DFT results

Task: estimate the r2SCAN meta-GGA result for PbSi5N8 (R-3m) (+4.5% biaxial strain in the (0001) plane).
Answer: wavenumber of the lowest-lying optical phonon at the Brillouin zone centre (negative if imaginary) 117.2 cm^-1

As measured, Al (phase not stated) has a density of 2.7 g/cm³ (293 K, cubic).
Q: What does DFT (PBEsol) give for dhcp Al (P63/mmc, #194)?
A: The a-axis lattice constant is 2.840 Å, the unit-cell edge length c is 9.333 Å, the density ρ is 2.749 g cm⁻³ and the average nearest-neighbor distance is 2.840 Å.